Computed values

* Ta diffusion along the (10$\bar{1}$1)[1$\bar{2}$10] symmetric tilt grain boundary in hcp Ru: DFT (r2SCAN) (remark: this method missed its lab check) excess energy of Ta on a substitutional site over the most favorable Ta configuration there 0.00 eV, substitutional tantalum–ruthenium vacancy pair energy relative to the most stable tantalum state there 1.94 eV